Calculated properties

OsAl intermetallic [#221] | PBEsol + non-self-consistent spin-orbit coupling on rescaled r²SCAN geometries | Fermi-level density of states D(E_F) of the bulk crystal 0.630 states/(eV atom)
Al3Hf [I4/mmm], D022 structure | RPBE on rescaled r²SCAN geometries | Fermi-level density of states D(E_F) of the bulk crystal 0.316 states/(eV atom)